Calculated properties

crystal & symmetry & theory & remark & theoretical band gap [eV] \\
\hline
RbNdGeS4 & P21/m & HSE06 & 4f levels left out & 3.12 \\
(NH$_{4}$)$_{2}$Mn$_{3}$(P$_{2}$O$_{7}$)$_{2}$·2H$_{2}$O & #14 & HSE06 & - & 5.13 \\
RbErCdBr$_{6}$ & #163 & r²SCAN+rVV10 & 4f levels left out & 4.02 \\
monoclinic strontium promethium plutonium nitride (Sr3Pm2PuN6) & C2/m, monoclinic & HSE06 & 4f levels left out & 1.29 \\
Cd2SeS & P-4m2 & HSE06 & - & 1.76 \\
CdC$_{2}$O$_{4}$·3H$_{2}$O & #2 & HSE06 & - & 5.39 \\
ZrRhIrIn & I-4m2 & r2SCAN & - & 0.00 \\
Sr$_{2}$ScCrAsO$_{3}$ & #129 & HSE06 & - & 0.00 \\